AlFe6Mn in Cmmm, (021) surface plane by r²SCAN => surface energy per unit area 2.53 J/m^2
ordered Hf0.75Zr2.25O in R32, (10-11) surface plane by r²SCAN => surface energy per unit area 2.01 J/m^2
Co2Fe3Mn3Zr4 in R-3m, (02-21) surface plane by r²SCAN => surface energy per unit area 2.25 J/m^2
Ga2Ti4N3 in R-3m, (01-15) surface by r²SCAN => surface energy per unit area 1.69 J/m^2
perovskite SrHfS3 in Pnma, (100) surface by r²SCAN => surface energy per unit area 0.65 J/m^2
Hf3SnO8 in Pmmm, (121) surface by r²SCAN => surface energy per unit area 1.64 J/m^2
MgSO4 in C2/m, (001) surface plane by r2SCAN+rVV10 => surface energy per unit area 0.59 J/m^2
K3VO5 in Cm, (11-1) surface plane by r²SCAN (remark: perhaps lowered by a distortion) => surface energy per unit area 0.41 J/m^2
Tl2Si4O9 in P63/m, (11-23) surface plane by r²SCAN => surface energy per unit area 1.19 J/m^2
Cu7TiTa7TcN16 in C2/m, (110) surface by r²SCAN (remark: perhaps lowered by a distortion) => surface energy per unit area 1.45 J/m^2
AlNiPt2 in P4/mmm, (111) surface plane by r²SCAN => surface energy per unit area 1.82 J/m^2
Mo2Al4O9 in P-3c1, (10-10) surface plane by r²SCAN => surface energy per unit area 2.48 J/m^2
In6PtPd4Ni13N4 in P4/mmm, (001) surface plane, NM calculation by r²SCAN => surface energy per unit area 1.29 J/m^2
defect chalcopyrite Ga2HgS4, (101) surface plane by r²SCAN => surface energy per unit area 0.45 J/m^2
Pt7Ti9N2 in Pm-3m, (110) surface plane by r²SCAN => surface energy per unit area 2.19 J/m^2
MgSi2O5 in Pnna, (101) surface plane by r²SCAN => surface energy per unit area 1.21 J/m^2